Cd2SiS4 (123) [I-4] by r²SCAN -> surface formation energy 0.6 J m⁻²
Au3In2 [P-3m1], (0001) surface by r²SCAN+rVV10 -> surface formation energy 0.9 J m⁻²